First-principles data

Q: What does r2SCAN+U+rVV10 give for CrAlF5 (C2/c) (remark: the magnetic order is undecided)?
A: The site magnetic moment (max.) is 3.09 Bohr magnetons, the saturation magnetisation μ_0M_s is 0.57 T and the energy change from FM to the most stable non-FM ordering is 0.0 meV per magnetic atom.

Q: What does DFT-HSE06 give for Ti2O3(SO4) (P6222)?
A: The total magnetic moment per atom is 0.0 μB per atom.

Task: estimate the DD-r2SCANH with spin-orbit coupling result for Rh2O3 (P3m1).
Answer: energy by which the lowest direct gap exceeds the band gap with the DD-r2SCANH functional 0.00 eV

Q: What does DFT-r2SCAN give for VZr2H6 (I4/mmm)?
A: The computed Eg is 0.0 eV.

Q: What does r2SCAN+rVV10 give for Co3TlTeO8 (R-3m)?
A: The ρ_calc is 5.59 g/cm3, the decomposition energy (negative if stable) is 81 meV per atom and the E_coh is 4.46 eV atom⁻¹.

Task: estimate the DFT-HSE06 result for LuLiSe2 (P2/m).
Answer: average volume per atom 22 Å^3/atom

Q: What does DFT-r2SCAN give for MoOsKBr6 (P3m1)?
A: The formation enthalpy is -0.7 eV atom⁻¹.

Task: estimate the r2SCAN+rVV10 result for Ag2HgBr4 (silver tetrabromomercurate) (I-4).
Answer: computed Eg 1.5 eV

Q: What does r2SCAN+rVV10 give for Bi2Au3NaRb2 (P21/m)?
A: The average volume per atom is 30 Å^3/atom.

Q: What does PBEsol+DMFT at 600 K with a fixed double counting, paramagnetic give for MnWSi (Cmcm) (double counting: fixed, kelvin: 600)?
A: The PM-state E_gap (DMFT) is 0.0 eV, the DMFT quasiparticle mass enhancement m*/mb is 1.8, the Sommerfeld coefficient γ per formula unit from DMFT is 14.8 mJ/(mol K²), the largest dynamically screened local magnetic moment along a single axis in the paramagnetic phase (DMFT) is 0.9 Bohr magnetons and the largest DMFT instantaneous on-site magnetic moment (z component) is 2.09 Bohr magnetons.

Task: estimate the DFT-HSE06 result for RbGe3AsS5 (C2).
Answer: computed smallest valence-to-conduction band separation at the same k-point 2.02 eV

Q: What does DFT-HSE06 give for Na3AuS2 (R-3c)?
A: The computed smallest valence-to-conduction band separation at the same k-point is 3.96 eV.

Task: estimate the DFT-r2SCAN result for Ra2PdTeO6 (Fm-3m).
Answer: ρ_calc 8.77 g/cm3, decomposition energy (negative if stable) 57 meV per atom and E_coh 4.46 eV atom⁻¹

Task: estimate the r2SCAN+U result for WUNaO6 (P21).
Answer: site magnetic moment (max.) 0.87 Bohr magnetons, saturation magnetisation μ_0M_s 0.00 T and energy change from FM to the most stable non-FM ordering -1 meV per magnetic atom

Q: What does DFT-HSE06 give for AlOBr (aluminum oxybromide) (Pca21)?
A: The computed smallest valence-to-conduction band separation at the same k-point is 4.39 eV.

Q: What does DFT-r2SCAN give for K2CuPdF6 (I4/mmm)?
A: The formation enthalpy is -2.2 eV atom⁻¹.

Q: What does DFT-r2SCAN give for AlInSiS4 (P-42c)?
A: The total magnetic moment per atom is 0.0 μB per atom.

Task: estimate the DFT-PBE result for ScIrSn (P-62m).
Answer: ρ_calc 10.30 g/cm3, decomposition energy (negative if stable) -85 meV per atom, E_coh 5.66 eV atom⁻¹ and density of states at the Fermi level 0.52 per eV per atom

Task: estimate the DFT-r2SCAN result for FeLiN (Pmma).
Answer: average volume per atom 11 Å^3/atom

Task: estimate the DFT-r2SCAN result for ScTl2NaF6 (P4/mmm).
Answer: average volume per atom 16 Å^3/atom

Task: estimate the DFT-r2SCAN result for IrTiSi (Pnma).
Answer: average volume per atom 14 Å^3/atom

Task: estimate the optB86b-vdW result for Pd2Hg2Se3S (P1).
Answer: ρ_calc 8.03 g/cm3 and decomposition energy (negative if stable) 46 meV per atom

Q: What does DFT-HSE06 give for Cs2SnI2Cl4 (I4/mmm)?
A: The computed smallest valence-to-conduction band separation at the same k-point is 2.18 eV.

Task: estimate the an independent-particle absorption spectrum (r2SCAN+rVV10, shifted to HSE06's gap) result for PtCs2P2 (Cmcm) (gap: HSE06, wavelength: 589, thickness: 500).
Answer: computed absorption onset relative to the band gap 0.48 eV, difference in optical absorption threshold between polarizations 0.38 eV, abs. coeff. (589 nm) 1.72 per μm, maximum theoretical power conversion efficiency (PCE) of a solar absorber layer 500 nm thick 19.6 %, RI at 589 nm 3.53 and birefringence at a wavelength of 589 nm 1.355